Q: What does rev-vdW-DF2 give for SiH₄ on NiSi₂(111) with Si termination and an Ni precoverage of 13.0 per nm² (A = 1.15 nm²)?
A: The shortest bond from adsorbate Si to surface Ni is 2.36 Å, the shortest bond from adsorbate Si to surface Si is 2.85 Å, the shortest bond from adsorbate H to surface Ni is 1.52 Å and the longest Si-H bond length within the adsorbate is 1.82 Å.